With revPBE, we obtain for hexagonal Pb6Se5Te (space group #187) an effective mass of electrons of 0.22 m0.
With MS2, we obtain for trigonal ordered ZnS0.5Se0.5 (space group #156) (-4.5% (0001) biaxial strain) an effective mass of electrons of 0.15 m0.
With PBE, we obtain for rhombohedral SrPbTiSnO6 (space group #160) (-0.75% axial strain in the [0001] direction) an effective mass of electrons of 0.79 m0.
Calculations on monoclinic HfPtS4 (space group #10) (-3% axial strain in the [001] direction) with LDA yield an effective mass of electrons of 0.43 m0.
Calculations on monoclinic Ga2Al2GeO8 (space group #12) with PBE yield an effective mass of electrons of 0.32 m0.
Calculations on trigonal PbMgSeTe (space group #156) (4.5 GPa) with WC (remark: doubtful) yield an effective mass of electrons of 0.43 m0.
Calculations on LiNbO3 (space group C2/m) (-0.8% uniaxial strain along [100]) with PBE yield an effective mass of electrons of 1.37 m0.
With PBE, we obtain for monoclinic YScAlInN4 (space group #8) an effective mass of electrons of 0.43 m0.